Computed values

At the r²SCAN+rVV10 level, the SF6 adsorption complex on clean Ru(0001) (0.99 intact molecules per nm²) (remark: at best metastable, as a reacted form is lower in r2SCAN+rVV10) shows a closest-contact distance between adsorbate F and surface Ru atoms not bonded to each other of 3.13 Å and a largest S-F bond length change, adsorbed minus free molecule of 0.008 Å.